Relaxed structures from a DFT study of interstitial H in amorphous Al-Sn-Zn oxide (Al:Sn:Zn = 1:2:4)

They can include metastable forms and reference structures, such as a clean host or a free molecule. Learned potentials proposed many of the starting structures, and made any amorphous part.

A periodic cell (Al10HO95Sn20Zn40, charge +1), relaxed in r2SCAN:
166
Lattice="12.6336 0 0 0 12.6336 0 0 0 12.6336" pbc="T T T"
O 0.005 12.207 0.093
O 2.692 10.995 0.316
Al 7.323 10.719 0.385
Zn 8.116 0.918 0.502
O 4.737 6.614 0.452
O 2.115 1.439 0.641
O 4.731 3.683 0.637
O 4.863 0.18 0.692
O 10.451 6.727 0.721
O 1.188 7.59 0.747
O 5.8 9.903 0.735
O 7.744 5.321 0.936
O 11.994 2.549 0.955
O 1.225 4.505 1
Zn 1.899 9.244 0.998
Sn 6.717 3.514 1.169
Sn 10.016 8.69 1.162
Zn 4.11 1.821 1.465
Zn 5.003 8.166 1.485
Sn 1.482 12.238 1.478
Zn 10.293 3.188 1.557
Sn 4.36 11.034 1.607
O 8.425 2.575 1.69
O 7.896 11.876 1.7
Zn 4.261 5.241 1.762
Zn 1.47 6.124 1.896
Sn 1.088 2.728 1.953
O 10.492 10.492 2.014
O 0.798 10.458 2.215
O 8.466 8.22 2.298
O 3.476 9.267 2.273
O 5.905 2.028 2.58
Zn 7.447 6.524 2.563
O 10.196 0.76 2.745
O 2.966 2.701 2.709
O 0.548 0.82 2.765
O 6.033 4.67 2.813
O 3.111 12.105 2.817
Zn 6.52 0.249 3.022
O 11.313 8.326 2.963
O 5.92 7.609 3.099
Al 11.971 10.04 3.131
O 5.666 11.13 3.228
Sn 9.288 11.626 3.213
O 3.411 5.429 3.53
Al 11.702 0.517 3.616
O 10.358 3.664 3.556
O 1.268 6.834 3.633
Zn 8.931 2.181 3.675
O 0.707 3.665 3.71
Zn 6.57 9.4 3.725
Zn 2.278 9.733 3.85
Al 5.884 3.247 3.899
Zn 9.316 8.341 4.1
O 11.355 11.478 4.154
O 8.107 0.384 4.337
Zn 5.094 6.305 4.336
O 8.453 10.165 4.338
Sn 2.723 3.543 4.463
Zn 9.599 5.247 4.546
Zn 4.326 11.926 4.509
O 7.482 3.217 4.614
Al 11.851 3.566 4.642
O 8.343 6.678 4.644
Sn 12.313 7.449 4.624
O 0.413 9.468 4.578
O 11.747 1.647 4.915
Al 2.37 6.422 4.998
O 4.625 3.226 5.077
O 11.525 5.488 5.145
O 5.506 0.65 5.221
O 3.765 7.433 5.342
O 3.511 10.385 5.295
O 10.689 8.154 5.503
O 6.24 8.876 5.593
O 2.189 1.948 5.651
O 2.321 4.874 5.836
O 6.247 5.528 5.842
Al 7.163 0.567 5.861
Zn 12.094 10.729 5.975
O 1.068 7.142 6.124
Zn 4.107 1.604 6.272
O 9.478 4.194 6.313
O 12.321 3.408 6.404
Zn 8.208 10.398 6.37
Sn 0.371 1.367 6.534
Sn 7.486 4.016 6.472
Sn 7.138 7.249 6.482
O 0.792 12.035 6.484
Sn 4.417 8.907 6.55
O 7.818 1.93 6.874
O 10.28 10.612 6.889
Zn 2.438 11.137 6.87
O 7.186 11.863 6.957
O 8.458 8.611 7.172
Sn 11.203 4.845 7.277
Zn 1.776 3.985 7.416
Sn 10.463 8.617 7.41
Al 1.273 8.146 7.511
O 2.619 9.249 7.486
O 12.478 9.206 7.53
O 3.684 12.481 7.53
O 11.352 0.808 7.815
Zn 9.77 1.959 7.757
O 5.535 7.492 7.781
O 7.999 5.961 7.92
H 8.947 6.218 8.038
O 10.586 6.599 7.99
O 4.356 2.342 8.082
O 1.349 2.092 8.229
O 5.147 9.966 8.171
Zn 5.588 11.792 8.192
O 6.517 3.884 8.266
Zn 4.617 4.269 8.502
O 0.245 4.888 8.458
Zn 10.447 11.618 8.53
Zn 6.848 2.023 8.667
O 2.912 4.893 8.721
O 10.526 3.583 8.803
Sn 3.203 1.052 9.084
O 1.266 7.479 9.128
Al 5.627 8.613 9.204
O 8.728 1.628 9.428
Zn 12.569 3.116 9.376
Zn 12.607 9.684 9.423
O 6.299 0.462 9.537
O 10.658 8.785 9.453
Zn 12.467 0.502 9.613
Zn 7.182 5.288 9.605
O 8.988 10.968 9.665
Zn 10.991 6.826 9.903
O 11.811 11.384 9.931
Sn 1.484 5.602 9.953
O 7.115 8.649 10.025
O 1.665 0.521 10.32
O 4.07 12.085 10.316
Zn 8.191 12.553 10.258
O 4.466 8.118 10.437
Zn 2.528 8.342 10.445
O 5.409 5.293 10.52
Sn 8.905 9.14 10.5
O 11.647 1.966 10.656
Sn 9.753 2.819 10.689
O 8.356 4.355 10.831
O 9.221 7.058 10.807
O 1.336 9.813 10.803
O 4.003 2.063 10.86
O 1.17 3.731 10.859
O 12.315 6.016 11.013
Zn 2.418 11.397 11.023
O 2.694 6.413 11.261
Al 4.436 6.582 11.35
Sn 5.417 0.521 11.404
Zn 5.048 3.609 11.354
Zn 2.041 2.152 11.505
Zn 12.116 10.667 11.801
O 7.108 12.04 11.858
O 9.583 1.23 12
O 6.6 2.183 12.127
Sn 9.17 5.661 12.221
O 11.274 9.043 12.238
O 10.455 4.097 12.277
Zn 12.466 4.279 12.257
Zn 12.245 7.337 12.438
Zn 11.457 1.015 12.47
O 8.604 9.623 12.461

A periodic cell (Al10HO95Sn20Zn40, charge +1), relaxed in HSE06:
166
Lattice="12.6336 0 0 0 12.6336 0 0 0 12.6336" pbc="T T T"
O 0.006 12.206 0.098
O 2.684 11.01 0.323
O 4.733 6.616 0.429
Al 7.323 10.732 0.386
Zn 8.116 0.928 0.493
O 2.099 1.444 0.65
O 4.849 0.182 0.688
O 4.75 3.685 0.661
O 10.434 6.747 0.718
O 1.169 7.599 0.742
O 5.795 9.927 0.725
O 7.752 5.306 0.941
O 11.993 2.557 0.97
O 1.219 4.494 1.014
Zn 1.896 9.245 1.011
Sn 6.721 3.509 1.201
Sn 10.007 8.702 1.157
Zn 4.107 1.829 1.476
Zn 5.013 8.175 1.456
Sn 1.477 12.241 1.477
Zn 10.287 3.18 1.564
Sn 4.352 11.041 1.599
O 8.416 2.573 1.713
O 7.908 11.878 1.7
Zn 4.287 5.253 1.766
Zn 1.433 6.131 1.886
Sn 1.079 2.724 1.961
O 10.487 10.486 2.021
O 0.794 10.466 2.219
O 8.468 8.242 2.288
O 3.484 9.277 2.253
O 5.899 2.019 2.59
Zn 7.467 6.537 2.575
O 2.945 2.686 2.724
O 10.195 0.749 2.769
O 0.539 0.813 2.757
O 6.044 4.652 2.827
O 3.098 12.081 2.817
Zn 6.537 0.243 3.024
O 11.308 8.326 2.971
O 5.915 7.604 3.074
Al 11.969 10.035 3.131
O 5.66 11.133 3.211
Sn 9.293 11.624 3.211
O 3.411 5.425 3.527
Al 11.706 0.506 3.623
O 10.357 3.652 3.576
O 1.249 6.811 3.635
Zn 8.928 2.178 3.694
O 0.699 3.65 3.715
Zn 6.57 9.396 3.719
Zn 2.281 9.786 3.835
Al 5.87 3.233 3.91
Zn 9.332 8.349 4.095
O 11.351 11.469 4.153
O 8.104 0.374 4.341
Zn 5.088 6.315 4.334
O 8.46 10.174 4.33
Sn 2.71 3.543 4.462
Zn 4.345 11.917 4.507
O 7.454 3.184 4.643
Zn 9.618 5.256 4.563
O 8.352 6.683 4.618
Sn 12.321 7.456 4.626
O 0.416 9.466 4.569
Al 11.849 3.555 4.651
O 11.767 1.63 4.922
Al 2.366 6.413 4.986
O 4.604 3.226 5.074
O 5.5 0.652 5.249
O 11.531 5.486 5.161
O 3.757 7.422 5.347
O 3.52 10.384 5.3
O 10.706 8.147 5.506
O 6.222 8.847 5.576
O 2.176 1.967 5.667
O 2.303 4.869 5.825
O 6.277 5.531 5.83
Al 7.165 0.575 5.865
Zn 12.098 10.722 5.971
O 1.072 7.145 6.109
Zn 4.096 1.62 6.287
O 9.455 4.224 6.324
O 12.285 3.392 6.414
Zn 8.236 10.411 6.362
Sn 0.37 1.36 6.539
Sn 7.48 4.012 6.473
Sn 7.14 7.249 6.473
Sn 4.413 8.893 6.542
O 0.795 12.036 6.481
O 7.839 1.927 6.882
O 10.289 10.593 6.902
Zn 2.446 11.137 6.871
O 7.193 11.866 6.953
O 8.469 8.602 7.125
Sn 11.192 4.842 7.274
Zn 1.763 3.981 7.412
Sn 10.463 8.602 7.406
Al 1.277 8.139 7.496
O 2.621 9.239 7.474
O 12.475 9.186 7.528
O 3.679 12.485 7.552
O 11.357 0.794 7.813
Zn 9.783 1.951 7.78
O 5.539 7.495 7.762
O 7.987 5.979 7.921
H 8.934 6.22 8.028
O 10.572 6.589 7.982
O 4.324 2.35 8.101
O 1.323 2.075 8.232
O 5.142 9.956 8.153
Zn 5.585 11.787 8.178
O 6.517 3.876 8.252
O 0.23 4.894 8.449
Zn 4.605 4.271 8.529
Zn 10.467 11.597 8.541
Zn 6.884 2.02 8.673
O 2.888 4.892 8.717
O 10.52 3.586 8.806
Sn 3.216 1.046 9.103
O 1.273 7.473 9.108
Al 5.641 8.609 9.182
Zn 12.566 3.125 9.372
O 10.636 8.775 9.441
Zn 12.625 9.664 9.416
O 6.29 0.47 9.542
O 8.739 1.628 9.456
Zn 12.485 0.506 9.598
Zn 7.19 5.268 9.6
O 9.022 10.972 9.706
Sn 1.472 5.606 9.942
Zn 10.962 6.813 9.896
O 11.85 11.376 9.915
O 7.14 8.674 9.971
Zn 8.164 12.54 10.24
O 1.682 0.533 10.321
O 4.077 12.098 10.328
O 4.493 8.103 10.418
Zn 2.551 8.335 10.404
O 5.397 5.269 10.502
Sn 8.91 9.14 10.507
O 11.646 1.966 10.646
Sn 9.765 2.826 10.699
O 8.378 4.361 10.831
O 9.21 7.064 10.833
O 1.362 9.805 10.787
O 4.012 2.061 10.871
O 1.164 3.745 10.856
O 12.313 6.033 11.001
Zn 2.421 11.401 11.03
O 2.697 6.418 11.23
Al 4.435 6.57 11.329
Sn 5.415 0.528 11.412
Zn 5.071 3.599 11.387
Zn 2.047 2.164 11.509
Zn 12.111 10.68 11.784
O 7.106 12.061 11.868
O 9.6 1.286 12.035
O 6.592 2.188 12.149
Sn 9.17 5.661 12.232
O 11.253 9.062 12.237
O 10.459 4.113 12.279
Zn 12.472 4.29 12.261
Zn 12.231 7.36 12.423
Zn 11.477 1.034 12.47
O 8.592 9.627 12.455

A periodic cell (Al10O95Sn20Zn40), relaxed in r2SCAN:
165
Lattice="12.6336 0 0 0 12.6336 0 0 0 12.6336" pbc="T T T"
O 0.005 12.245 0.028
O 2.688 10.992 0.315
O 4.718 6.618 0.443
Al 7.308 10.722 0.387
Zn 8.121 0.909 0.516
O 2.096 1.452 0.637
O 4.733 3.683 0.62
O 4.877 0.199 0.694
O 10.445 6.723 0.684
O 1.196 7.594 0.697
O 5.773 9.918 0.722
O 11.961 2.533 0.948
O 7.753 5.307 0.917
O 1.171 4.5 0.988
Zn 1.859 9.249 1.083
Sn 6.718 3.511 1.157
Sn 10.012 8.678 1.168
Zn 4.101 1.818 1.482
Zn 10.28 3.213 1.55
Zn 5.004 8.179 1.451
Sn 1.453 12.245 1.452
Sn 4.332 11.046 1.603
O 8.428 2.559 1.683
O 7.874 11.873 1.711
Zn 4.257 5.238 1.752
Zn 1.432 6.129 1.85
Sn 1.056 2.728 1.948
O 10.451 10.474 2.043
O 0.692 10.488 2.084
O 8.472 8.178 2.303
O 3.465 9.262 2.303
O 5.921 2.074 2.606
Zn 7.428 6.489 2.592
O 2.949 2.745 2.678
O 10.178 0.725 2.778
O 0.525 0.82 2.756
O 6.042 4.713 2.773
O 3.115 12.196 2.761
O 11.342 8.307 2.916
Zn 6.472 0.267 3.042
O 5.91 7.642 3.073
Al 11.993 10.021 3.12
O 5.63 11.136 3.224
Sn 9.255 11.607 3.228
O 10.364 3.628 3.539
O 3.412 5.447 3.529
Al 11.696 0.49 3.631
O 1.224 6.785 3.608
Zn 8.912 2.17 3.688
O 0.7 3.662 3.717
Zn 6.523 9.417 3.756
Al 5.924 3.332 3.909
Zn 9.258 8.307 4.111
Zn 2.461 9.315 4.052
O 11.383 11.443 4.169
O 8.07 0.393 4.343
Zn 5.051 6.39 4.32
O 8.404 10.155 4.35
Sn 2.731 3.535 4.457
Zn 9.544 5.142 4.542
O 0.485 9.411 4.521
Zn 4.229 11.946 4.458
O 7.542 3.364 4.598
O 8.339 6.603 4.628
Sn 12.272 7.427 4.601
Al 11.841 3.553 4.651
O 11.744 1.638 4.918
O 4.633 3.206 5.045
Al 2.331 6.399 4.969
O 11.467 5.484 5.127
O 5.458 0.618 5.195
O 3.604 7.623 5.18
O 3.548 10.401 5.34
O 10.678 8.234 5.454
O 2.186 1.943 5.64
O 6.206 8.796 5.595
O 2.372 4.877 5.839
O 6.124 5.554 5.769
Al 7.102 0.556 5.859
Zn 12.104 10.701 5.967
O 1.032 7.11 6.108
Zn 4.109 1.601 6.265
O 12.353 3.427 6.398
O 9.568 3.933 6.35
Zn 8.205 10.4 6.395
Sn 0.36 1.369 6.538
Sn 7.485 4.102 6.517
Sn 7.133 7.184 6.521
O 0.78 12.032 6.5
Sn 4.418 8.913 6.581
O 7.689 1.955 6.818
O 10.257 10.617 6.893
Zn 2.428 11.133 6.875
O 7.147 11.85 6.95
O 8.434 8.603 7.16
Sn 11.186 4.864 7.275
Zn 1.777 3.98 7.408
Sn 10.436 8.606 7.393
Al 1.237 8.127 7.495
O 2.597 9.223 7.47
O 12.47 9.226 7.493
O 3.677 12.465 7.55
Zn 9.779 2.101 7.641
O 8.017 5.788 7.686
O 11.324 0.861 7.795
O 5.484 7.484 7.798
O 10.828 6.677 7.934
O 4.293 2.351 8.06
O 1.336 2.076 8.233
O 5.137 9.966 8.2
Zn 5.582 11.793 8.226
O 6.463 3.844 8.293
O 0.267 4.873 8.44
Zn 4.608 4.272 8.529
Zn 10.419 11.662 8.511
Zn 6.854 1.999 8.634
O 2.909 4.907 8.712
O 10.565 3.657 8.86
Sn 3.19 1.054 9.084
O 1.254 7.485 9.122
Al 5.612 8.608 9.224
O 8.76 1.656 9.333
Zn 12.563 3.126 9.372
O 10.643 8.81 9.438
Zn 12.584 9.713 9.386
Zn 7.259 5.315 9.46
O 6.322 0.463 9.552
Zn 12.466 0.521 9.605
O 8.973 10.997 9.676
Sn 1.47 5.604 9.937
Zn 10.974 6.822 9.858
O 11.796 11.409 9.903
O 7.121 8.637 10.001
O 1.666 0.527 10.329
O 4.075 12.092 10.325
Zn 8.258 12.619 10.307
O 5.444 5.32 10.503
O 4.452 8.136 10.463
Zn 2.503 8.34 10.459
Sn 8.904 9.158 10.494
Sn 9.738 2.837 10.64
O 11.633 1.975 10.652
O 8.341 4.372 10.783
O 9.22 7.069 10.779
O 1.318 9.831 10.77
O 4.017 2.08 10.851
O 1.167 3.733 10.856
O 12.298 6.016 10.998
Zn 2.418 11.398 11.022
O 2.694 6.405 11.242
Zn 5.095 3.628 11.329
Al 4.438 6.575 11.335
Sn 5.425 0.534 11.402
Zn 2.058 2.169 11.505
Zn 12.123 10.673 11.786
O 9.529 1.188 11.914
O 7.11 12.047 11.865
O 6.612 2.197 12.114
Zn 12.434 4.275 12.227
Sn 9.153 5.665 12.183
O 11.255 9.062 12.232
O 10.424 4.084 12.263
Zn 11.42 1.024 12.432
Zn 12.232 7.356 12.404
O 8.58 9.612 12.466

A periodic cell (Al10HO95Sn20Zn40, charge -1), relaxed in r2SCAN:
166
Lattice="12.6336 0 0 0 12.6336 0 0 0 12.6336" pbc="T T T"
O 12.362 12.322 0.019
O 2.592 11.143 0.228
Al 7.244 10.684 0.413
Zn 8.148 0.848 0.533
O 4.728 6.53 0.472
O 1.979 1.482 0.634
O 10.283 6.868 0.615
Zn 1.763 9.324 0.563
O 5.68 9.906 0.64
O 4.804 0.187 0.706
O 4.751 3.638 0.681
O 0.844 7.744 0.706
O 11.846 2.74 0.944
O 1.17 4.565 1.014
Sn 9.886 8.743 1.205
Sn 6.732 3.441 1.282
O 8.064 5.039 1.327
Sn 1.281 12.272 1.338
Zn 4.932 8.142 1.446
Zn 4.077 1.843 1.473
Zn 10.08 3.489 1.469
Sn 4.244 11.012 1.536
O 8.409 2.406 1.724
Zn 1.287 6.272 1.742
Zn 4.234 5.202 1.812
O 7.841 11.807 1.764
Sn 0.971 2.785 1.951
O 3.323 9.223 2.027
O 0.656 10.48 2.041
O 10.418 10.516 2.04
O 8.335 8.337 2.384
Zn 7.431 6.513 2.576
O 0.422 0.841 2.693
O 5.882 1.998 2.666
O 2.883 2.69 2.688
O 2.921 11.954 2.8
O 10.126 0.7 2.872
O 5.957 4.639 2.861
O 11.234 8.323 2.941
Zn 6.443 0.17 3.017
O 5.835 7.568 3.066
Al 11.925 10.037 3.081
O 5.564 11.032 3.175
Sn 9.208 11.587 3.297
O 10.35 3.635 3.526
O 3.42 5.419 3.582
O 1.202 6.727 3.578
Zn 2.184 9.861 3.574
Al 11.666 0.486 3.673
Zn 8.934 2.113 3.694
Zn 6.601 9.29 3.728
O 0.659 3.633 3.758
Al 5.922 3.252 3.973
Zn 9.328 8.344 4.133
O 11.343 11.432 4.188
Zn 9.547 5.203 4.315
O 7.984 0.298 4.389
Zn 5.163 6.251 4.419
O 0.438 9.46 4.445
O 8.406 10.133 4.44
Zn 4.173 11.92 4.384
Sn 2.717 3.519 4.459
O 8.362 6.63 4.46
O 7.594 3.307 4.553
Sn 12.317 7.465 4.589
Al 11.802 3.531 4.716
Al 2.378 6.379 4.923
O 11.764 1.631 4.957
O 4.621 3.185 5.094
O 5.354 0.527 5.168
O 11.365 5.417 5.173
O 3.464 10.333 5.182
O 3.785 7.329 5.44
O 10.748 8.239 5.481
O 6.262 8.569 5.646
O 2.233 1.917 5.653
O 2.298 4.86 5.812
Al 6.965 0.39 5.874
O 6.276 5.46 5.875
O 1.1 7.169 6.034
Zn 12.108 10.717 5.978
Zn 4.141 1.6 6.292
O 0.828 12.059 6.339
Sn 4.404 8.961 6.379
O 9.707 3.29 6.491
O 12.376 3.436 6.477
Sn 7.652 3.881 6.497
Sn 7.426 7.015 6.497
Zn 8.254 10.345 6.482
Sn 0.425 1.391 6.553
O 7.38 1.827 6.791
Zn 2.417 11.145 6.815
O 8.76 5.535 6.997
O 10.275 10.641 6.984
O 7.022 11.682 6.973
O 8.592 8.531 7.105
Sn 10.931 4.844 7.232
Zn 1.678 4.075 7.402
Al 1.31 8.172 7.422
Sn 10.582 8.589 7.444
O 2.681 9.273 7.436
O 12.577 9.287 7.469
O 3.72 12.376 7.585
Zn 9.883 1.814 7.683
O 11.482 0.792 7.85
O 11.099 6.711 7.919
O 4.503 2.27 8.121
O 5.293 9.585 8.097
O 1.431 2.019 8.274
O 6.624 3.941 8.281
O 6.595 7 8.411
Zn 5.564 11.55 8.396
O 0.255 4.866 8.507
Zn 6.719 1.986 8.628
Zn 4.676 4.253 8.562
Zn 10.712 11.479 8.645
O 2.934 4.85 8.702
O 1.419 7.51 9.034
Sn 3.246 1.035 9.079
O 10.448 4.269 9.184
O 8.776 1.797 9.27
Al 6.098 8.491 9.265
O 10.797 8.998 9.395
Zn 12.585 3.243 9.469
Zn 7.102 5.457 9.498
O 6.479 0.378 9.605
Zn 12.602 0.619 9.607
Zn 0.162 9.475 9.571
Zn 10.855 6.232 9.792
O 12.295 11.37 9.773
Sn 1.524 5.648 9.939
O 7.417 9.408 9.898
Zn 2.902 8.325 10.178
O 4.192 11.99 10.247
Zn 8.4 0.084 10.371
O 1.777 0.543 10.401
O 4.833 7.979 10.416
O 9.66 11.262 10.37
O 11.545 2.062 10.528
O 5.299 5.145 10.498
Sn 9.608 3.059 10.636
O 9.322 7.1 10.595
Sn 9.206 9.196 10.649
O 1.663 9.621 10.834
O 4.072 1.996 10.864
O 1.214 3.78 10.933
O 8.079 4.457 10.857
Zn 2.435 11.366 10.904
O 12.374 6.053 11.012
O 2.765 6.52 11.195
Sn 5.474 0.468 11.411
Zn 5.222 3.506 11.404
Al 4.506 6.488 11.359
Zn 2.138 2.224 11.514
Zn 11.456 11.062 11.552
O 9.457 1.366 11.871
O 7.157 12.062 11.946
O 10.991 9.227 12.082
O 6.592 2.158 12.167
O 10.279 4.315 12.209
Sn 8.788 5.902 12.196
Zn 11.99 7.489 12.229
Zn 12.382 4.403 12.253
H 7.329 6.882 12.282
Zn 11.359 1.271 12.397
O 8.472 9.549 12.55

A periodic cell (Al10HO95Sn20Zn40, charge -1), relaxed in HSE06:
166
Lattice="12.6336 0 0 0 12.6336 0 0 0 12.6336" pbc="T T T"
O 12.343 12.326 0.032
O 2.573 11.166 0.235
O 4.719 6.548 0.448
Al 7.237 10.699 0.424
Zn 8.143 0.869 0.527
O 1.944 1.479 0.635
O 10.254 6.87 0.642
Zn 1.755 9.326 0.571
O 5.668 9.934 0.635
O 4.781 0.196 0.699
O 4.773 3.648 0.699
O 0.833 7.743 0.701
O 11.842 2.739 0.953
O 1.154 4.555 1.023
Sn 9.862 8.744 1.217
Sn 6.74 3.44 1.297
O 8.042 5.038 1.301
Sn 1.26 12.277 1.339
Zn 4.932 8.16 1.426
Zn 4.092 1.86 1.489
Zn 10.088 3.497 1.482
Sn 4.229 11.027 1.526
O 8.413 2.415 1.733
Zn 1.262 6.269 1.741
Zn 4.27 5.225 1.811
O 7.849 11.818 1.768
Sn 0.961 2.781 1.953
O 3.319 9.241 2.004
O 0.638 10.489 2.033
O 10.403 10.509 2.049
O 8.322 8.35 2.392
Zn 7.431 6.515 2.581
O 0.413 0.838 2.693
O 5.89 2.006 2.673
O 2.866 2.683 2.683
O 2.905 11.932 2.804
O 10.126 0.696 2.9
O 5.977 4.64 2.863
O 11.228 8.329 2.947
Zn 6.451 0.172 3.034
O 5.821 7.566 3.047
Al 11.917 10.041 3.082
O 5.553 11.04 3.154
Sn 9.208 11.593 3.297
O 10.354 3.644 3.543
O 3.418 5.421 3.569
O 1.189 6.72 3.58
Zn 2.183 9.902 3.56
Al 11.669 0.485 3.687
Zn 8.943 2.124 3.707
Zn 6.602 9.281 3.72
O 0.661 3.626 3.754
Al 5.93 3.263 3.979
Zn 9.333 8.351 4.138
O 11.339 11.431 4.19
O 7.982 0.294 4.395
Sn 2.716 3.521 4.442
Zn 9.562 5.216 4.378
Zn 5.154 6.263 4.425
O 8.359 6.644 4.45
O 0.442 9.466 4.432
O 8.413 10.145 4.432
Zn 4.181 11.904 4.381
O 7.595 3.311 4.564
Sn 12.333 7.492 4.584
Al 11.81 3.532 4.72
Al 2.375 6.376 4.912
O 11.789 1.63 4.965
O 4.613 3.192 5.073
O 5.349 0.52 5.172
O 11.376 5.415 5.192
O 3.475 10.326 5.198
O 3.772 7.326 5.444
O 10.765 8.229 5.479
O 2.246 1.919 5.63
O 6.244 8.545 5.637
O 2.298 4.857 5.788
Al 6.959 0.393 5.873
O 6.284 5.455 5.865
O 1.101 7.173 6.026
Zn 12.1 10.746 5.997
Zn 4.152 1.625 6.288
O 0.844 12.07 6.347
Sn 4.399 8.948 6.378
Sn 0.462 1.408 6.548
O 9.711 3.283 6.509
O 12.385 3.442 6.474
Sn 7.66 3.873 6.5
Sn 7.426 7.004 6.475
Zn 8.264 10.35 6.472
O 7.347 1.838 6.777
Zn 2.431 11.144 6.821
O 8.771 5.528 6.928
O 10.275 10.63 6.994
O 7.029 11.688 6.972
O 8.598 8.517 7.058
Sn 10.948 4.832 7.228
Zn 1.688 4.107 7.395
Al 1.305 8.169 7.417
Sn 10.575 8.562 7.431
O 2.682 9.259 7.437
O 12.566 9.275 7.472
O 3.724 12.379 7.606
Zn 9.955 1.828 7.714
O 11.571 0.85 7.854
O 11.078 6.698 7.923
O 4.503 2.277 8.127
O 5.297 9.573 8.082
O 1.494 2.069 8.246
O 6.634 3.943 8.27
O 6.618 6.991 8.392
Zn 5.563 11.554 8.385
O 0.246 4.859 8.517
Zn 6.747 1.985 8.625
Zn 4.666 4.255 8.563
O 2.933 4.906 8.687
Zn 10.657 11.289 8.738
O 1.389 7.515 9.033
Sn 3.254 1.046 9.077
O 10.431 4.263 9.16
Al 6.106 8.474 9.243
O 8.803 1.795 9.268
Zn 0.039 3.184 9.436
O 10.742 9.05 9.365
Zn 7.096 5.441 9.496
O 6.479 0.392 9.624
Zn 12.56 0.568 9.6
Zn 0.182 9.457 9.567
Zn 10.863 6.182 9.79
O 12.261 11.333 9.819
Sn 1.514 5.65 9.934
O 7.426 9.368 9.889
Zn 2.905 8.316 10.158
O 4.191 12.017 10.258
Zn 8.399 0.103 10.392
O 1.762 0.546 10.353
O 4.839 7.962 10.386
O 9.618 11.24 10.437
O 11.558 2.079 10.523
O 5.293 5.13 10.493
Sn 9.63 3.065 10.626
O 9.368 7.098 10.623
Sn 9.19 9.168 10.678
O 8.107 4.456 10.847
O 1.69 9.627 10.823
O 4.067 1.994 10.867
O 1.236 3.781 10.923
Zn 2.439 11.38 10.909
O 12.382 6.05 11.015
O 2.767 6.52 11.17
Al 4.505 6.484 11.339
Sn 5.469 0.478 11.416
Zn 5.209 3.504 11.427
Zn 2.13 2.2 11.512
Zn 11.426 11.046 11.603
O 9.455 1.387 11.863
O 7.141 12.076 11.962
O 10.957 9.207 12.092
O 6.583 2.159 12.19
O 10.283 4.317 12.204
Zn 12.396 4.386 12.238
Sn 8.795 5.889 12.192
H 7.341 6.869 12.245
Zn 11.96 7.462 12.257
Zn 11.363 1.288 12.39
O 8.448 9.544 12.566
